compound & space group & system & experiment & functional & remark & result \\
\hline
NbAs & I41md & - & - & PET-OMAD-S (machine-learned potential) & - & lowest optical phonon at the zone centre (negative if imaginary) 139.1 cm⁻¹ \\
PbSi2C3 & P3m1, #156 & - & - & PET-OMat-S (machine-learned potential) & - & lowest optical phonon at the zone centre (negative if imaginary) 102.7 cm⁻¹ \\
S & P3121 & +2.4% biaxial strain in the (11-20) plane, other dimensions held & - & PBE+D4 & - & lowest optical phonon at the zone centre (negative if imaginary) 131.9 cm⁻¹ \\
AuPO2 & R-3m, #166 & - & - & MACE-MPA-0 (machine-learned potential) & - & lowest optical phonon at the zone centre (negative if imaginary) -330.8 cm⁻¹ \\
Co2Ni5 & Immm & - & - & MEAM (force field) & - & lowest optical phonon at the zone centre (negative if imaginary) 100.2 cm⁻¹ \\
ordered Sn0.25Si0.25Ge0.5 & P3m1, #156 & -2.4% uniaxial strain along [11-20] & - & PBE & - & lowest optical phonon at the zone centre (negative if imaginary) 40.55 cm⁻¹ \\
Ba2TiSnO6 & Fm-3m & - & - & PBEsol & - & lowest optical phonon at the zone centre (negative if imaginary) 120.1 cm⁻¹; mean electronic relative permittivity 5.312; long-wavelength refractive index (mean over directions) 2.305; birefringence (extraordinary less ordinary index) 0.000 \\
GaAs & P63mc, #186 & on the lattice of InAs & - & LDA & - & lowest optical phonon at the zone centre (negative if imaginary) 63.25 cm⁻¹ \\
Co2Ag2AlBi & P3m1, #156 & - & - & SevenNet-l3i5 (machine-learned potential) & - & lowest optical phonon at the zone centre (negative if imaginary) 48.61 cm⁻¹ \\
hcp Ag & - & - & - & PBEsol & - & lowest optical phonon at the zone centre (negative if imaginary) 72.78 cm⁻¹ \\
InGa2P3 & I-4m2, #119 & -3.6% uniaxial strain along [100], other dimensions held & - & r²SCAN & - & lowest optical phonon at the zone centre (negative if imaginary) 73.74 cm⁻¹; mean electronic relative permittivity 9.363; long-wavelength refractive index (mean over directions) 3.060 \\
TaV5C4Si2 & P-3m1, #164 & - & - & PET-OMat-S (machine-learned potential) & - & lowest optical phonon at the zone centre (negative if imaginary) 76.32 cm⁻¹ \\
KAuRe2O8 & I-4, #82 & - & - & SevenNet-l3i5 (machine-learned potential) & - & lowest optical phonon at the zone centre (negative if imaginary) -49.80 cm⁻¹ \\
tetragonal WO3 & P4/nmm, #129 & - & - & PBEsol & doubtful & lowest optical phonon at the zone centre (negative if imaginary) -187.3 cm⁻¹ \\
GeBi2Te4 & I-4m2, #119 & - & - & GFN1-xTB (tight binding) & - & lowest optical phonon at the zone centre (negative if imaginary) -187.6 cm⁻¹ \\
ordered AlAs0.5P0.5 & P3m1, #156 & - & - & PBE+D3 & - & lowest optical phonon at the zone centre (negative if imaginary) 87.31 cm⁻¹ \\
SiC & Pmm2, #25 & - & - & PET-MAD-S 1.6 (machine-learned potential) & - & lowest optical phonon at the zone centre (negative if imaginary) 203.5 cm⁻¹ \\
GeBiSbTe4 & I-4m2, #119 & - & - & PBE & - & lowest optical phonon at the zone centre (negative if imaginary) -112.1 cm⁻¹ \\
In2PAs & P3m1 & - & - & MACE-MPA-0 (machine-learned potential) & - & lowest optical phonon at the zone centre (negative if imaginary) 53.49 cm⁻¹ \\
rock-salt CaSe & Fm-3m, #225 & -1.2% uniaxial strain along [111] & unstrained CaSe (B1, Fm-3m): refractive index 2.274 (at 589 nm); unstrained CaSe (rock-salt, Fm-3m): electronic permittivity 5.1 & PBEsol & - & lowest optical phonon at the zone centre (negative if imaginary) 182.7 cm⁻¹; mean electronic relative permittivity 5.858; long-wavelength refractive index (mean over directions) 2.420; birefringence (extraordinary less ordinary index) -0.004 \\
CuGaS2 & P4/mmm, #123 & - & - & r²SCAN & - & lowest optical phonon at the zone centre (negative if imaginary) 37.64 cm⁻¹ \\
SrSnCO & P3m1 & - & - & rev-vdW-DF2 & - & lowest optical phonon at the zone centre (negative if imaginary) 80.74 cm⁻¹ \\
Cd3S2Se & P3m1, #156 & -3% biaxial strain in the (0001) plane, other dimensions held & - & PBE & - & lowest optical phonon at the zone centre (negative if imaginary) 29.78 cm⁻¹ \\
AlAs & - & -4.5% biaxial strain in the (110) plane & unstrained AlAs (zincblende, F-43m): electronic permittivity 8.16 & PBE & - & lowest optical phonon at the zone centre (negative if imaginary) 361.7 cm⁻¹; mean electronic relative permittivity 9.464 \\
Ni3Si & Pm-3m & +2% biaxial strain in the (001) plane & - & PET-OMat-S (machine-learned potential) & - & lowest optical phonon at the zone centre (negative if imaginary) 172.5 cm⁻¹ \\
SrZn2Ga2 & P4/nmm, #129 & - & - & SevenNet-l3i5 (machine-learned potential) & - & lowest optical phonon at the zone centre (negative if imaginary) 29.81 cm⁻¹ \\
Zn3S2Se & Imm2, #44 & -3% biaxial strain in the (010) plane, other dimensions held & - & PBEsol & - & lowest optical phonon at the zone centre (negative if imaginary) 67.36 cm⁻¹; mean electronic relative permittivity 6.463; long-wavelength refractive index (mean over directions) 2.542 \\
Ba2H3NS6 & P-62m, #189 & - & - & PBE & - & lowest optical phonon at the zone centre (negative if imaginary) -53.66 cm⁻¹ \\
Al2CS & R3m & -1% uniaxial strain along [11-20] & - & LDA & - & lowest optical phonon at the zone centre (negative if imaginary) 141.5 cm⁻¹ \\
ZrVC2 & P4/mmm & - & - & PBEsol & - & lowest optical phonon at the zone centre (negative if imaginary) 157.5 cm⁻¹ \\
SiGe & P1 & - & - & Tersoff (force field) & - & lowest optical phonon at the zone centre (negative if imaginary) 86.57 cm⁻¹ \\
Zn2HfZrO6 & P4/mmm, #123 & - & - & PBE & - & lowest optical phonon at the zone centre (negative if imaginary) -295.6 cm⁻¹ \\